DFT results

Mg4CuGa5 (I4); r²SCAN; modulus of the copper nuclear quadrupole coupling e²Qq/h 19.0 MHz; highest pure quadrupole resonance frequency of copper 9.52 MHz
hexagonal ScHf2Al6 (P6/mmm); r²SCAN; modulus of the hafnium nuclear quadrupole coupling e²Qq/h 1881 MHz; highest pure quadrupole resonance frequency of hafnium 403 MHz; V_zz at the Al nucleus 1.72 ×10²¹ V/m²; quadrupole asymmetry parameter for aluminum 0.04; modulus of the aluminum nuclear quadrupole coupling e²Qq/h 6.09 MHz; highest pure quadrupole resonance frequency of aluminum 1.83 MHz
CaAlGe (P63/mmc); r²SCAN; modulus of the germanium nuclear quadrupole coupling e²Qq/h 8.30 MHz; highest pure quadrupole resonance frequency of germanium 1.38 MHz
Sr3InGaSi2 (Imm2); r²SCAN; modulus of the gallium nuclear quadrupole coupling e²Qq/h 5.94 MHz; highest pure quadrupole resonance frequency of gallium 3.02 MHz
monoclinic La6Sb2AsSe3 (C2/m); r²SCAN+rVV10; modulus of the arsenic nuclear quadrupole coupling e²Qq/h 9.78 MHz; highest pure quadrupole resonance frequency of arsenic 4.94 MHz
tetragonal CoPt4Cu (P4/mmm); r²SCAN; modulus of the copper nuclear quadrupole coupling e²Qq/h 6.07 MHz; highest pure quadrupole resonance frequency of copper 3.04 MHz
tetragonal LaRh2B2N (I4/mmm); r²SCAN; modulus of the nitrogen nuclear quadrupole coupling e²Qq/h 0.300 MHz; highest pure quadrupole resonance frequency of nitrogen 0.225 MHz
monoclinic BaCaPdO3 (C2/m); r²SCAN; modulus of the calcium nuclear quadrupole coupling e²Qq/h 2.07 MHz; highest pure quadrupole resonance frequency of calcium 0.443 MHz
Li2SbAsS4 (Imma); r²SCAN; modulus of the arsenic nuclear quadrupole coupling e²Qq/h 9.66 MHz; highest pure quadrupole resonance frequency of arsenic 5.09 MHz
Mg4RuGa5 (I4mm); r²SCAN; modulus of the ruthenium nuclear quadrupole coupling e²Qq/h 40.9 MHz; highest pure quadrupole resonance frequency of ruthenium 12.3 MHz
BaErCuSe3 (Cmcm); r²SCAN+rVV10; modulus of the copper nuclear quadrupole coupling e²Qq/h 5.06 MHz; highest pure quadrupole resonance frequency of copper 2.76 MHz
tetragonal CsK2TaO4 (I-42m); r²SCAN; modulus of the potassium nuclear quadrupole coupling e²Qq/h 6.39 MHz; highest pure quadrupole resonance frequency of potassium 3.20 MHz; V_zz at the Ta nucleus 4.23 ×10²¹ V/m²; quadrupole asymmetry parameter for tantalum 0.00; modulus of the tantalum nuclear quadrupole coupling e²Qq/h 324 MHz; highest pure quadrupole resonance frequency of tantalum 69.5 MHz